Simulation summary

Task: estimate the r²SCAN+rVV10 result for tetragonal BaSSe2 [P-421m, no. 113] (300 K).
Answer: Λ_median of heat-carrying phonons 14 nm, median group velocity vg of the heat carriers 1.9 km s⁻¹ and thermal-conductivity-weighted median phonon lifetime 6.7 ps

Q: What does r²SCAN + SOC give for holes in C6H4CdN4S2 [P21/m]?
A: The S (300 K, doping 1e+18 cm⁻³) is 659 μV K⁻¹, the S (300 K, doping 1e+19 cm⁻³) is 461 μV K⁻¹, the S (300 K, doping 1e+20 cm⁻³) is 269 μV K⁻¹ and the S (300 K, doping 1e+21 cm⁻³) is 106 μV K⁻¹.

Q: What does r2SCAN give for orthorhombic Ca3Ga4O9 [Cmm2, no. 35]?
A: The shortest Ga–O distance is 1.78 Å and the shortest Ca–O distance is 2.25 Å.

Q: What does r²SCAN+U give for monoclinic ordered K0.5Li0.5MnSi2O6 [C2/m, no. 12] (600 K)?
A: The cubic force at classical thermal amplitudes (% of harmonic) is 20, the four-phonon percentage of the total scattering rate of heat-carrying phonons is 31 and the 100 × κC/(κP + κC) is 31.

Q: What does HSE06 + SOC give for holes in orthorhombic CdCl3K [Pnma, no. 62]?
A: The (S²σ/τ)_max at T = 300 K is 18 ×10¹⁰ W/(m K² s), the (S²σ/τ)_max at T = 600 K is 25 ×10¹⁰ W/(m K² s) and the (S²σ/τ)_max at T = 900 K is 27 ×10¹⁰ W/(m K² s).

Q: What does r2SCAN give for α-BaO8P2Ti?
A: The highest polar longitudinal optical phonon frequency is 1182 1/cm.

Task: estimate the r2SCAN result for monoclinic Co2MnSe4 [C2/m, no. 12] (300 K) (remark: metallic, and in good metals electrons carry most of the heat; the lattice part leaves out scattering by electrons, so may be too high).
Answer: lattice thermal conductivity κL of an individual 100 nm crystallite along the a axis 2.2 W/m·K, b-axis lattice thermal conductivity of a single 100 nm grain 4.6 W/m·K and lattice contribution to the thermal conductivity along c within one grain of size 100 nm 3.2 W/m·K

Q: What does r²SCAN+rVV10 give for ZnInAlSe4 [I-4]?
A: The one-dimensional rms displacement of Zn atoms at 298 K is 0.117 Å, the one-dimensional rms displacement of In atoms at 298 K is 0.109 Å, the one-dimensional rms displacement of Al atoms at 298 K is 0.107 Å and the one-dimensional rms displacement of Se atoms at 298 K is 0.106 Å.